Simulation summary

Compound  Case  Method  Remark  Average bond length around Ga [Å]  Shortest nearest-neighbour bond length at the gallium atom [Å]  Longest bond distance from Ga to its first coordination shell [Å]  off-centre displacement of gallium [Å]  avg. NN bond length of the replaced host atom (undoped) [Å]  Average relative lattice constant change expected on relaxing the supercell [%]
1.3×10²¹ cm⁻³ Ga-doped SiC (polytype 4H, P63mc, Si-site dopant fraction 2.78%)  periodic array of neutral dopants, site beside 4 C (hexagonal), at the undoped r2SCAN lattice, site symmetry 3m  r2SCAN  not checked against measurements; another form is close in energy, and other methods may prefer it  1.997  1.985  2.001  0.02  1.888  0.189